{"compound": "monoclinic NaSiBO4", "space_group": "Pc", "system": "no spin", "method": "r²SCAN", "density [g/cm³]": 2.78, "cohesive energy [eV/atom]": 6.04}
{"compound": "monoclinic lithium carbonate", "space_group": "Cm", "measured": "Li2CO3 (monoclinic, C2/c): density = 2.11 g/cm³ (298 K)", "method": "r²SCAN", "density [g/cm³]": 2.19, "energy above competing phases [meV/atom]": 23, "cohesive energy [eV/atom]": 5.22}
{"compound": "monoclinic ferric oxide", "space_group": "Cm", "measured": "Fe2O3 (R-3c): cohesive energy = 5.04 eV per atom (heats of formation); Fe2O3 (haematite, R-3c): density = 5.2 g/cm³", "method": "r²SCAN", "density [g/cm³]": 4.86, "energy above competing phases [meV/atom]": 63, "cohesive energy [eV/atom]": 5.20}
{"compound": "K2AuAs", "space_group": "Cmcm", "method": "r2SCAN+rVV10", "density [g/cm³]": 5.08, "cohesive energy [eV/atom]": 2.78}